Within PBE+D4, a sheet of CdI2 is found to have a calculated energy band gap of 2.5 eV.
A F atom occupying a S lattice site (F(S)) (site 2 of 2) in AlPS4 (space group P222) (1/16 substitution) was studied in SevenNet-l3i5+D3(BJ) (machine-learned potential), where its substitution energy equals -2.2 eV.
Cl substituting for S in CdAl2S4 (space group I41/amd) (1 in 16) was studied in DFT (PBEsol), where its cell length a equals 7.290 Å, its unit cell dimension c equals 10.25 Å, its mean distance between the dopant and its 4 nearest neighbours equals 2.709 Å and its volumetric strain based on volume per atom equals 1.028 %.
Within rev-vdW-DF2, a sheet of 2H-WTe2 (space group P63/mmc) (3 layers) is found to have a cleavage energy of 0.4 J m-2.